DFT results

Task: estimate the r²SCAN result for Ba_Hf in monoclinic HfO2 (P21/c, monoclinic) (remark: this charge state isn't settled).
Answer: net atomic charge of Ba from Bader analysis, defect charge state +4 1.60 e, net atomic charge of Ba from Bader analysis, defect charge state +2 1.58 e, net atomic charge of Ba from Bader analysis, defect charge state 0 1.53 e and net atomic charge of Ba from Bader analysis, defect charge state -2 1.52 e

Task: estimate the r²SCAN result for Ba_Sn in rutile SnO2.
Answer: net atomic charge of Ba from Bader analysis, defect charge state +2 1.60 e, net atomic charge of Ba from Bader analysis, defect charge state 0 1.71 e, net atomic charge of Ba from Bader analysis, defect charge state -1 1.62 e and net atomic charge of Ba from Bader analysis, defect charge state -2 1.55 e

Task: estimate the r²SCAN result for Ba_Ga in β-Ga2O3 (C2/m, monoclinic) (at the 4i position with 4 O nearest neighbours at 1.85 Å on average).
Answer: net atomic charge of Ba from Bader analysis, defect charge state +2 1.59 e and net atomic charge of Ba from Bader analysis, defect charge state -1 1.50 e